Calculations on ScBe₅ (P6/mmm) with DFT-r2SCAN yield a calculated E_g of 0.00 eV.
Calculations on Pt₇AuO₁₆ (P1̄) with DFT-r2SCAN yield a heat of formation of -0.52 eV/atom.
Calculations on Pb₂Zn(BO₃)₂ (R3̄) with DFT-r2SCAN yield a conduction-band effective mass of 1.09 m0.
With DFT-r2SCAN, we obtain for Ca₃Pd₁₃ (Im3̄m) a heat of formation of -0.37 eV/atom.
With DFT-r2SCAN, we obtain for Th₂Ni₆Ru₂P (Amm2) a V/N of 14.8 Å3/atom.
With PBEsol, we obtain for Si: the Si(001) surface with 1 Cl, 1 P, 1 Si and 2 H added, structure 1c9a9d an energy relative to the starting structure of -0.22 eV.
Calculations on La₃Ni₄ (R3̄m) with DFT-PBE yield a V/N of 23.5 Å3/atom.
With r²SCAN+rVV10, we obtain for SbO(AsO₄) (C2/c) a heat of formation of -1.43 eV/atom.
Calculations on the (0001) facet of CaMgNi (P6̄2m) (spin-unpolarized) with DFT-r2SCAN yield a surface formation energy of 0.96 J/m².
Calculations on BaPd2Ge (Pmmn) with DFT-r2SCAN yield a heat of formation of -0.71 eV/atom.
With PBE, we obtain for HfN on nitride planes Al·Al·Al·Al·In·Al on GaN at +0% strain, In in channel plane 5 (remark: planes in order from the GaN) a sheet carrier density n_s of 6.76 10¹²/cm², a smallest out-of-plane buckling of a nitride atomic layer of 0.57 angstrom, a depth of the 2DEG in the channel of 10.3 angstrom and a subband energy separation of 0.565 eV.
Calculations on Ba₃Sc₂O₅I₂ (I4/mmm) with r²SCAN with spin-orbit coupling yield a VB-edge spin splitting Δ_v from r2SCAN of 0.000 meV, a r2SCAN Rashba coefficient α_R at the valence band maximum of 0.00 eV Å, a conduction-band-edge spin splitting calculated with r²SCAN of 0.000 meV, a r2SCAN Rashba coefficient α_R at the CBM of 0.00 eV Å and a valley splitting at the valence band maximum (r2SCAN) of 0.000 meV.
With DFT-PBE, we obtain for the +0.5% strained HO-Si-CH₂-Si-F dimer structure a destabilization energy from strain and crowding of 0.02 eV per dimer.
Calculations on Cu(111) at +1.5% strain, 400 °C, 100 Pa with RPBE yield a lowest swap energy with the first subsurface layer of 0.00 eV and an activation energy for O + H of 1.05 eV.
Calculations on Zn₃AsI₃ (Pm) with DFT-r2SCAN yield a calculated E_g of 1.98 eV.
With RPBE, we obtain for the (001) facet of TmCuSb₂ (P4/nmm) a RPBE adsorption energy of H of 0.34 eV, a RPBE-calculated adsorption energy E_ads for CH₃ of 0.74 eV and a RPBE adsorption energy of H relative to that of CH₃ of -0.40 eV.